First-principles data

W2Mn4Si5 (Ibam); r²SCAN; bulk elastic modulus: 178 GPa
KAl7Si2F30 (R-3); r²SCAN; bulk elastic modulus: 36 GPa